DFT results

We ran TASK on an O vacancy with added N near the interface of amorphous SiO2 on amorphous InGaZnO4 (0.8 Å into the amorphous InGaZnO4 from interface 1) (remark: one site in one model; shallow levels aren't counted; includes a wider rearrangement of the stack; a more oxidized form may be more stable) and found that its most stable defect charge state with the Fermi energy at the amorphous InGaZnO$_4$ valence-band edge is 5 e.